[r2SCAN] Ag at the Σ9 (114)[1-10] symmetric tilt grain boundary in bcc Mo, substituting on the most compressed Mo site, one solute atom per 0.84 nm² (remark: this method missed its lab check): segregation energy relative to a substitutional site in bulk Mo (negative = favorable segregation) = -0.65 eV
[r2SCAN] low-density a-InGaZnO4 (ρ = 5.24 g/cm³), O atom (bonded to 2 Ga and 1 Zn; 3.32 Å from the defect) at interstitial H (charge -1; as H on metal; nearest metals Zn at 1.8 Å, In at 1.9 Å, In at 2.8 Å, Ga at 2.8 Å and In at 3.1 Å) (remark: not checked against measurements; a learned potential made the glass; usually not the lowest form at this charge; without the cell's charged background, about 0.2 eV higher per unit of positive charge; with the core hole its sign may differ): O 1s XPS binding energy shift (initial-state approximation) referenced to the mean of all O sites in the defect-free film = 0.27 eV, defect-induced initial-state shift in the O 1s binding energy of the same atom = 0.14 eV
[HSE06-D3(BJ)//r²SCAN+rVV10] ScF3(100) at its fivefold site, reaction Sc(HCOO)2* + F* → Sc vacancy + ScF(HCOO)2(g) at a top Sc atom (originally bonded to 5 F), 1.62 nm² cell (remark: not checked against measurements; a state may be metastable; the vacancy's form may be peculiar to r2SCAN+rVV10): etch product desorption energy = 6.17 eV
[r2SCAN] La-doped wurtzite AlN with La on 33.3% of cation sites, (0001) film, -1% epitaxial strain, one Al32La16N48 SQS supercell (remark: not checked against measurements): static dielectric tensor component ε11 = ε22 at constant strain (3 ∥ c) = 15.80, static dielectric tensor component ε33 at fixed strain = 17.78
[PBEsol on HSE06 geometries] AlN, As_Al, charge -3, spin 1/2, about C1 symmetry, nucleus: Al with 4 N at 1.86 to 1.90 Å, 4.8 Å from the atom with the most spin (remark: this charge is never the stable one): ²⁷Al quadrupolar coupling constant = -2.72 MHz, atomic spin population (Voronoi partitioning) = 0.009 electrons
[r2SCAN] H interstitial in amorphous In-Ga-O (In:Ga = 2:1), N = 180 atoms, sample 3 (remark: a learned potential made the glass; the activation energy is too high, to judge by measurements): macroscopic migration barrier, highest saddle on the easiest long-range path minus deepest-site energy, q = +1 = 1.48 eV
[LAK on r²SCAN geometries] amorphous In-Ga-O with In:Ga = 3:1, In atom (with a share of the trapped electrons; neighbours O at 2.13, 2.21, 2.27 and 2.27 Å; nearest metal In at 2.72 Å; 5.64 Å from the defect) at interstitial H (charge -1; as a hydroxyl; nearest metals In at 2.6 Å, In at 2.6 Å, In at 2.6 Å, In at 2.8 Å and In at 3.1 Å) (remark: such values missed their lab check, which had only other elements; a learned potential made the glass; it may ionize in a larger cell; metals trap two of the electrons, and in HSE06 such forms are almost never as stable as charge +1; includes a lasting rearrangement of the glass): QCC C_Q for In-115 = -296 MHz, ηQ = 0.22
[LAK on r²SCAN geometries] amorphous 1:4:1 indium-gallium-zinc oxide, O atom (bonded to 1 In, 1 Ga and 1 Zn; to 1 In, 1 Ga and 2 Zn without the defect; 3.96 Å from the defect) at interstitial H (charge -1; as H on metal; nearest metals Ga at 1.6 Å, Ga at 1.7 Å, Ga at 2.9 Å, Ga at 3.1 Å and Ga at 3.2 Å) (remark: such values missed their lab check; a learned potential made the glass; usually not the lowest form at this charge): ¹⁷O quadrupole coupling constant (C_Q) = 6.13 MHz
[RPBE//r²SCAN+rVV10] Ru(0001) with an adatom, reaction Ru* + 2 HCl(g) + 2 CO(g) → RuCl2(CO)2(g) + H2(g) at the added Ru atom (originally bonded to 3 Ru), 1.57 nm² cell (remark: not checked against measurements; its electronic state is in doubt): overall ΔE per removed atom = -2.46 eV
[PBE0-D3(BJ)//ωB97X-D3(BJ)] gaseous HfF, name: hafnium monofluoride (remark: not checked against measurements; includes a large, rough spin-orbit shift; more diffuse functions might bind the anion more; the ion is at best metastable): first VDE of the corresponding monoanion = 0.29 eV
[rev-vdW-DF2] Si-terminated IrSi(011) bearing a NH adlayer (axes b < a < c), surface cell area 1.57 nm² (remark: not checked against measurements; the surface itself rearranges): integral formation energy per adsorbate at 10.2 nm⁻², NH3(g)/H2(g) references = 0.27 eV
[rev-vdW-DF2] titanium atom replacing sulfur in a free-standing 2H-MoS2 monolayer (remark: such values missed their lab check): transition level ε(1+/0) measured from the VBM = 0.16 eV, transition level ε(1+/0) measured down from the CBM = 1.57 eV, (+1/0) charge transition level relative to the vacuum level = -6.00 eV, transition level ε(0/1-) measured from the VBM = 1.99 eV, transition level ε(0/1-) measured down from the CBM = -0.26 eV, (0/-1) charge transition level relative to the vacuum level = -4.17 eV
[ωB97M-V//ωB97X-D3(BJ)] gas-phase dissociation Sn(NEtMe)3 → Sn(NEtMe)2 + NEtMe (remark: not checked against measurements): 0 K bond dissociation energy = 0.75 eV
[ωB97X-D3(BJ)] gaseous (CF3CO)2O⁺, doublet, cation of: trifluoroacetic anhydride: zero-point energy EZP = 1.429 eV
[r²SCAN+rVV10] amorphous SiO2 film surface with an areal OH density of 4.1/nm², reaction O-H* + SnCl4 → O-SnCl3* + HCl, 1.45 nm² supercell (remark: one patch of a glass that a learned potential made; the slab has a lower form): bond distance of the new Sn-O bond in the final state = 1.97 Å
[PBE0-D3(BJ)//ωB97X-D3(BJ)] gaseous CHF2CF2CH2F, name: 1,1,2,2,3-pentafluoropropane: ionisation energy (vertical) = 12.04 eV, first adiabatic ionization energy = 11.02 eV
[optB88-vdW//r²SCAN+rVV10] amorphous HfO2 film surface with an areal OH density of 6.7/nm², reaction O-H* + Ru(PhEt)(Et-chd) → O-Ru(PhEt)(Et-chd·H)* (Ru(PhEt)(Et-chd) = (1-ethyl-1,4-cyclohexadiene)(ethylbenzene)ruthenium), 1.19 nm² supercell (remark: r2SCAN+rVV10 missed its lab check on barriers; a lower path may exist; a structure isn't fully relaxed; crowded by its periodic images; one patch of a glass that a learned potential made): reaction barrier from the adsorbed state = 1.35 eV, transition-state energy referenced to the reactants at infinite separation = -0.19 eV
[ωB97X-D3(BJ)] product complex of the gas-phase reaction Hf(CH3)2Cp2 + SiH(OSiH3)3 → HfH(CH3)Cp2 + Si(CH3)(OSiH3)3, singlet; second reactant: a molecular model of a hydride; surface modeled: silica: hafnium–carbon distance for the bond that the reaction cleaves = 4.37 Å, bond order (Mayer) of the Hf–C bond broken on going from reactants to products = 0.00, silicon–hydrogen distance for the bond that the reaction cleaves = 3.02 Å, bond order (Mayer) of the Si–H bond broken on going from reactants to products = 0.03, Hf-H internuclear distance for the bond formed in going from reactants to products = 1.86 Å, Mayer bond order of the Hf–H bond formed in the reaction = 0.88
[a collision-limit estimate on r²SCAN-D4//PBE0-D3(BJ)] gas-phase reaction [Ge(NEtMe)2]2 → 2 Ge(NEtMe)2 (remark: not checked against measurements): log₁₀ of the upper-bound high-pressure-limit rate coefficient in s⁻¹ at 200 °C = 12.7
[HSE06 (relaxed in HSE06)] H_i defect in amorphous In-Ga-Zn oxide, cation ratio In:Ga:Zn = 3:2:1, average over samples (remark: a learned potential made the glass; not checked against measurements; the RPA puts such levels lower in energy; some of its traps are shallow in r2SCAN, and may ionise in a larger cell): CTL (+1/-1) depth from the CBM, most stable site at each charge = -0.56 eV
[r²SCAN + T-matrix and Boltzmann transport] Si, N_i, defects of charge +1 at 1 × 10²⁰ cm⁻³, no scattering by free electrons or holes (remark: this method missed its lab check on dopants that give free carriers; rough, as an atom is too loosely held to be harmonic): lattice thermal conductivity κL at 300 K with the defect modeled as a massless force-constant perturbation = 73.8 W m-1 K-1
[r²SCAN+rVV10] short-circuited thin-film capacitor of (001)-oriented P4mm PbTiO3 contacted by the SrO planes of two SrRuO3(001) electrodes, 17 cation planes with TiO2 outermost, SrRuO3 (Pm-3m perovskite) strained to the film's in-plane cell, sharp-interface monodomain model (remark: not checked against measurements; carriers spilled into the film in r2SCAN+rVV10, so barriers and fields reflect a pinned band edge, not the interface): normal component of the zero-field polarisation for the structure at the film's mid-thickness = 46.0 μC cm⁻²
[RPBE] AlHf (#63), V_Hf-V_Al divacancy (remark: not checked against measurements): complex binding energy for Al vacancy and Hf vacancy (positive if bound) = 0.57 eV
[LAK ΔSCF on r²SCAN geometries] amorphous 2:2:1 indium-gallium-zinc oxide, Zn atom (neighbours O at 1.93, 2.02, 2.10, 2.10 and 2.21 Å; nearest metal Zn at 2.67 Å), defect-free, melt-quenched sample 4 (remark: not checked against measurements; a learned potential made the glass): ΔEB(Zn 2p) with respect to the pristine-film Zn average = -0.06 eV
[r²SCAN+rVV10] monoclinic HfO2, space group P21/c, with Si substituted on 6.25% of the cation sublattice, Hf30Si2O64 SQS supercell, one configuration, matched to the polar phase's (001) plane at +1% biaxial strain, own lowest-energy orientation: V per cation = 33.89 Å^3, average biaxial film stress σf (compressive negative) = -2.2 GPa
[HISS] V_O + NH complex near the a-HfO2/a-In2O3 interface, at a depth of 5.4 Å in amorphous HfO2 from interface 1 (remark: one site in one model; a metastable level in HSE06; the passivant doesn't stay bonded at the defect; a nearby site is lower; a lower state of another sort isn't counted; includes a wider rearrangement of the stack; the same calculation in HSE06 missed its lab check): trap energy ET − EV for the +3/+2 transition, with respect to the a-In2O3 valence band = 1.90 eV, trap energy ET − EV for the +2/+1 transition, with respect to the a-In2O3 valence band = 2.44 eV
[r2SCAN] t-phase HfO2 (P42/nmc) with 9.38% Cd (cation-site basis) and 4.69% compensating O vacancies (O-site basis), σ = 0, single SQS configuration, Hf29Cd3O61 (remark: the same calculation in r2SCAN+rVV10 missed its lab check; the tetragonal cell is distorted, and is tetragonal only on average): relative energy with respect to the ferroelectric Pca2_1 phase = -9.5 meV per formula unit
[HSE06] oxygen vacancy (V_O) close to the interface between amorphous Al2O3 and amorphous In3GaZn2O8, 4.2 Å from interface 2 in a-Al2O3, coordinated by 3 Al (remark: one site in one model; one charge is only metastable; not converged with the cell's size; an unsure charge correction; a lower structure may be missing; this method missed its lab check; includes rebonding): 1D configuration coordinate offset ΔQ, charge states +2/0 = 18.5 amu^½ Å
[r2SCAN] amorphous 5:1:3 indium-gallium-zinc oxide, In atom (bonded to 5 O; to 6 O without the defect; 3.37 Å from the defect) at an O vacancy holding two H (charge +2; as one H on metal and a hydroxyl; the missing O was bonded to 2 In and 1 Zn; nearest metals In at 2.0 Å, In at 2.1 Å, Zn at 2.3 Å, In at 3.2 Å and Zn at 3.3 Å) (remark: such values missed their lab check, which had only other elements; a learned potential made the glass): QCC C_Q for In-115 = 145 MHz, ηQ = 0.22
[ωB97M-V/SMD//B3LYP-D4 with 12 explicit outer waters and a learned potential's vibrations] aqueous conversion of [Pb(NH3)5]²⁺ (square pyramidal, singlet) to [Pb(NH3)5(H2O)]²⁺ (pentagonal pyramidal, singlet), mass-balanced with liquid-phase water (remark: not checked against measurements; unsure by about 10 kJ/mol): standard Gibbs energy change at 25 °C = 8.0 kJ mol⁻¹
[HSE06-D3//r²SCAN+rVV10] C5Me5H adsorbed on hydroxylated α-Al2O3(0001), with 15.3 bridging OH per nm², coverage 0.73 per nm², intact (remark: not checked against measurements): electronic adsorption energy ΔE_ads, exothermic negative = -1.09 eV
[r2SCAN] β-N4Si3, V_N–C_Si center, charge q = +3, host site N (CN 3, d(N–Si) = 1.73 Å) (remark: such values missed their lab check; the frozen core may make Si's shifts 10 to 20% too large): defect-induced change in the 2p binding energy of one silicon atom 2.8 Å from the center of the defect (initial-state model, relative to the perfect crystal) = 1.73 eV, defect-induced change in the 2p binding energy of one silicon atom 2.9 Å from the center of the defect (initial-state model, relative to the perfect crystal) = 1.73 eV, Si 2p BE(defective) − BE(pristine), initial state only, 2-atom mean for the lower-valued of 2 kinds of site at 3.2 Å from the defect centre = 1.52 eV, silicon 2p initial-state chemical shift in binding energy, referenced to the perfect lattice and averaged over the 2 atoms in the higher-valued of 2 distinct sets lying 3.2 Å from the centre of the defect = 2.13 eV, initial-state Si 2p BE shift vs. the perfect crystal (avg. of 2 atoms, 3.4 Å from defect center) = 1.43 eV